DFT results

Formula & Symmetry & Method & Remark & Electron effective mass [m0] \\
\hline
KAg3TiSe4 & P-43m & r2SCAN+D3(BJ)-ATM & doubtful & 0.68 \\